Simulation summary

Formula  System  Functional  Remark  C_Q (e²qQ/h) of ⁷¹Ga [MHz]  EFG asymmetry parameter η
amorphous InGaZnO4 quenched at 3 K/ps  Ga atom (bonded to 4 O; 3.57 Å from the defect) at an O vacancy holding one H (charge -1; as H on metal; the missing O was bonded to 2 In and 1 Zn; nearest metals Zn at 1.4 Å, Ga at 1.5 Å, In at 2.4 Å, Zn at 2.9 Å and Zn at 3.5 Å)  r²SCAN  such values missed their lab check; a learned potential made the glass; metals trap two of the electrons, and in HSE06 such forms are almost never as stable as charge +1  -28.5  0.74